Computed values

When cubic Ho4GaS3 (space group Pm-3m) is calculated with DFT-PBEsol, the B0 is 94 GPa.

We ran DFT (r2SCAN) on orthorhombic Tm2Al3 (space group Fdd2) and found that its B0 is 79 GPa.

We ran r²SCAN+rVV10 on tetragonal Ta5As4 (space group I4/m) and found that its B0 is 141 GPa.

We ran DFT (r2SCAN) on tetragonal barium manganese arsenide (space group I4/mmm) and found that its B0 is 50 GPa.

We ran DFT (r2SCAN) on orthorhombic LuMoC2 (space group Pnma) and found that its B0 is 214 GPa.

We ran DFT-PBEsol on C14 Ta2Ni3Si and found that its B0 is 248 GPa.

We ran r²SCAN+rVV10 on tetragonal In4SbTe3 (space group I4/mmm) and found that its B0 is 53 GPa.

We ran DFT (r2SCAN) on hexagonal ordered In0.25Ga0.75Te (space group P63mc) and found that its B0 is 17 GPa.

We ran r²SCAN+rVV10 on orthorhombic Ag3TeSe4 (space group Cmmm) and found that its B0 is 75 GPa.

When ZrAl3-type MnPd3 is calculated with DFT (r2SCAN), the B0 is 162 GPa.

We ran DFT (r2SCAN) on tetragonal Cu2MgSiS4 (space group I-42m) and found that its B0 is 81 GPa.

We ran DFT (r2SCAN) on B1 hafnium nitride and found that its B0 is 284 GPa. Measurements on it find a bulk modulus of 260 GPa.